r2SCAN+rVV10 predicts that substitutional Fe on the Pt site (next to 3 Ca, 3 In, 1 La and 4 Pt) in hexagonal CaLaPt4In2 (P-6m2) (1 in every 16 substituted) (remark: doubtful) has an energy of substitution of 2.11 eV. DFT-PBEsol gives a neutral Ba interstitial in cubic BaSnO3 (Pm-3m) (40-atom cell, from the pure elements) a formation energy of 8.39 eV. DFT (LDA) predicts that the (100) surface of Ag8As (I4/mmm) (13.0 Å film) has an electronic density of states near the Fermi level (within about 0.2 eV) of 0.359 states/eV per atom. PET-OMat-S (machine-learned potential) gives hexagonal Ba4PdCuZn2 (P-6m2) (remark: without LO-TO splitting) a highest Γ-point phonon frequency of 152 1/cm. DFT (LDA) gives monoclinic ZrTiS2Se2 (P2/m) a formation energy from the elements of -1.48 eV per atom. DFT-HSE06 gives the (10-10) surface of Ca2H3Br (P-3m1) (10.0 Å film) a surface energy σ of 0.86 J/m². DFT-HSE06 gives the (1 1 0) facet of tetragonal CaSiN2 (calcium silicon nitride) (I-42d) (9.2 Å slab) an ionization potential (IP) of 5.09 eV. DFT-r2SCAN predicts that the tetragonal Cr2CoB2 (1 0 1) surface (P4/mbm) (5.2 Å slab) has a magnetization M of 1.02 μB/atom. DFT-PBEsol predicts that a neutral Si self-interstitial in hexagonal ScNi2Si (P63/mmc) (pure-element reservoirs, 32-atom supercell) has a formation energy of -0.32 eV. DFT-HSE06 predicts that KIrS2 (R-3m) has a theoretical minimum direct band gap of 2.494 eV. DFT-HSE06 gives a neutral Ti vacancy in tetragonal Ti2ZnSb3 (P-4m2) (pure-element reservoirs, 24-atom supercell) (remark: doubtful: it includes the strain energy of another functional's geometry) a formation energy of 2.27 eV. DFT-r2SCAN predicts that the orthorhombic Pb2CdS3 (1 0 0) surface (Imm2) (8.4 Å slab) has an ionization potential (IP) of 4.98 eV. v2-sregTM gives the rhombohedral MgTi2C (11-20) surface (R3m) (9.2 Å slab) a vacuum work function of 3.42 eV. DFT-PBEsol gives Y substituting for U in LiUN2 (I41/amd) (25% Y) a lattice parameter a of 4.336 Å, a lattice parameter c of 10.89 Å, a doped-site bond distance d_avg, averaged over the 6 nearest neighbours of 2.353 Å and a relative change in volume per atom of -0.551 %. DFT-r2SCAN predicts that the (11-20) surface of TaNb2VN4 (P-6m2) (4.3 Å film) has an electronic density of states near the Fermi level (within about 0.2 eV) of 0.720 states/eV per atom. DFT-r2SCAN gives substitutional Cl on the Se site in orthorhombic Cd2HgSeTe2 (Cmc21) (1 in every 6 substituted) (remark: doubtful) an energy of substitution of 0.12 eV.